Sr5CaFe4O12 in Amm2 | r2SCAN+U | magnetization M: 0.0 μ_B/atom
Hf3Ti3Ru8Sn2 in Pm-3m | r2SCAN+rVV10 | magnetization M: 0.0 μ_B/atom